Q: What does r2SCAN give for Pt₄ThK in R3̄m, rhombohedral (remark: with most of the surface rearranged)?
A: The area fraction of {100} facets in the Wulff shape is 0.0 %.